Crystal; Case; Theory; Remark; Relative energy (wurtzite phase = 0) [meV per formula unit]
Mg-W codoped zincblende GaN with 25% and 8.33% of the cations replaced, respectively; stress-free, one quasi-random Ga32Mg12W4N48 cell; HSE06 on r2SCAN+rVV10 geometries; not checked against measurements; -18.4